Computed values

MoSi₂ deposited by thermal ALD (MoF₆ pulse, then Si₂Cl₆ pulse, then H₂ pulse) on Mo/Si-terminated tetragonal MoSi₂(110) (doses: 10 Pa for 2 s then 100 Pa for 10 s then 100 Pa for 10 s, with 5 s purges) was studied in a mean-field microkinetic model on optB88-vdW//rev-vdW-DF2 (worse than guessing on published processes) (remark: this model missed its lab check; some by-products' volatility is assumed; saturation is unsure, as dense layers rebuild the surface; the window has gaps; a dose's limit may be the assumed depth at some temperatures; near this end, the outcome rests on a by-product's vapour pressure, which is very unsure), where its lowest temperature of the ALD window (scanned from 50 to 400 °C) equals 50 °C.